Computed values

The Ta_Ga defect in gallium phosphide (charge 0, spin 1, about Td symmetry, nucleus: P with 3 Ga at 2.37 Å and 1 Ta at 2.42 Å, 2.42 Å from the atom with the most spin, mean of 4 alike) was studied in DFT-HSE06 (remark: the isotropic part lacks core polarization), where its isotropic component of the phosphorus-31 hyperfine tensor equals -54.1 MHz and its ³¹P dipolar HFC A_dip (A∥ = A_iso + 2A_dip) equals -1.73 MHz.